| Compound | Symmetry | System | Theory | Remark | Result |
|---|---|---|---|---|---|
| Cd2HgZnTe4 | Cm | +3% shear strain between [001] and [010] | PBEsol | doubtful: the gap is so narrow that the bands may be inverted | hole mass (harmonic mean over directions) 0.080 m_e |
| Hg5 Se4 Sn1 Te2 | No. 25 | - | LDA | - | density of states within about 0.4 eV of the Fermi level 0.453 states/eV per atom |
| SiF4 | C2/c | +2% biaxial strain in the (001) plane, other dimensions held | rVV10 | - | calculated band gap 7.46 eV |
| Nb1 Si2 Ta1 Y2 | No. 115 | - | r2SCAN | - | formation energy -0.68 eV per atom |
| Sn5S2Se2Te | R3m | +1.6% biaxial strain in the (10-10) plane | MACE-MPA-0 (machine-learned potential) | - | volume 28.0 Å³ per atom |
| Cd1 Hg4 Mg1 P4 | No. 12 | - | PBEsol | - | formation energy 0.12 eV per atom |
| Ge3 S5 Se1 | No. 146 | - | HSE06 | - | calculated band gap 1.23 eV |
| Ga2TeS | P3m1 | P3m1 order with 17% unlike pairs | LDA | doubtful: it includes the strain energy of another functional's geometry | formation energy -0.44 eV per atom |
| Ca2 Co1 Ni3 | No. 12 | +2.4% axial strain in the [010] direction | SevenNet-0 (machine-learned potential) | - | energy relative to the unstrained cell 2.360 meV/atom; uniaxial stress, positive in tension 1.991 GPa |
| Co4 Nb1 Ta1 | No. 216 | - | r2SCAN | - | volume 12.4 Å³ per atom |
| Zr6CuAuAl4 | I4/mmm | - | r2SCAN | - | volume 18.9 Å³ per atom |
| C10H8N3O6V | C2 | - | RS-DDH | - | calculated smallest direct gap 5.528 eV |
| Lu2 S1 Te1 | No. 160 | - | r2SCAN | - | bulk modulus 86 GPa |
| In1 Ni6 Zn1 | No. 187 | ferromagnetic (0001) planes stacked antiferromagnetically | optPBE-vdW | - | calculated band gap 0.00 eV |
| Hg1 Ti1 | No. 129 | - | r2SCAN | - | density of states within about 0.2 eV of the Fermi level 0.707 states/eV per atom; mean Fermi velocity 3.885 10⁵ m/s; spin polarisation near the Fermi level 51.18 %; largest spin moment on one atom 0.436 μB |
| Al2 Ga2 S1 Se5 | No. 164 | - | PBEsol+D3 | doubtful: it includes the strain energy of another functional's geometry | formation energy -0.67 eV per atom |